DFT results

CsNaHfO3 (Cmcm) / r2SCAN meta-GGA / NN Hf–O separation: 1.90 angstrom / NN Na–O separation: 2.39 angstrom / NN Cs–O separation: 3.01 angstrom
HfNbTe$_{4}$ (No. 12) / r2SCAN+rVV10 / NN Nb–Te separation: 2.82 angstrom / NN Hf–Te separation: 2.86 angstrom
Ba3InAs3 (Cmce) / r2SCAN+rVV10 / NN In–As separation: 2.66 angstrom / NN Ba–As separation: 3.28 angstrom
Fe2 Si2 Tb1 (#139) / r2SCAN meta-GGA / closest Si–Si contact distance: 2.39 angstrom / NN Fe–Si separation: 2.40 angstrom / NN Tb–Si separation: 2.99 angstrom
Tl$_{2}$PbVCl$_{6}$ (No. 2) / r2SCAN+U+rVV10 / NN V–Cl separation: 2.48 angstrom / NN Pb–Cl separation: 2.84 angstrom / NN Tl–Cl separation: 3.20 angstrom
Mn13Cr3O32 (C2/m) / r2SCAN+U / NN Mn–O separation: 1.90 angstrom / NN Cr–O separation: 1.91 angstrom
Ba2PtSn3 (Pmm2) / r2SCAN meta-GGA / NN Pt–Sn separation: 2.62 angstrom / closest Sn–Sn contact distance: 2.87 angstrom / NN Ba–Sn separation: 3.59 angstrom / NN Ba–Pt separation: 3.61 angstrom
Mo$_{2}$Fe$_{3}$Ni (No. 194) / r2SCAN meta-GGA / closest Fe–Fe contact distance: 2.31 angstrom / NN Fe–Ni separation: 2.41 angstrom / NN Mo–Ni separation: 2.75 angstrom